Computed values

1. In3Al2GaS3Se3, nanosheet: PET-MAD-S 1.6 (machine-learned potential) (remark: doubtful: the cell and its end members may not have kept one structure) enthalpy of mixing from the two-dimensional end members InGaSSe and InAlSSe of the same structure type -3.209 meV/atom